Simulation summary

As3GaIn3Sb [No. 6], +1.5% strain along [001], no Poisson relaxation
functional: HISS+SOC
remark: doubtful: the gap is so narrow that the bands may be crossed or inverted
calculated smallest direct gap: 0.129 eV